Computed values

DFT-PBEsol run on Sc₂ZrIn (space group I4/mmm), (100) surface, 13.1 Å film finished: specific surface energy = 1.5 J/m²
DFT-HSE06 run on Sc5GeTe4 (space group I4/m), (100) surface, 13.7 Å film (remark: doubtful: it includes the strain energy of another functional's geometry) finished: specific surface energy = 0.8 J/m²
SG4 run on Cs₂CaClI₃ (space group Immm), (010) surface, 6.0 Å film (remark: doubtful: it includes the strain energy of another functional's geometry) finished: specific surface energy = 0.1 J/m²
DFT-PBEsol run on MgCe (space group Pm3̄m), (110) surface, 8.0 Å film finished: specific surface energy = 1.0 J/m²